First-principles data

Compound & Symmetry & Method & Result \\
\hline
TaAu2 & P6/mmm & phonons alone in PBEsol, at 300 K & electronic mean free path ℓ at T = 300 K 11.6 nm \\
ZrHg6Zn & Fm-3m & DFT (r2SCAN) & mean atomic volume 21.8 Å^3/atom \\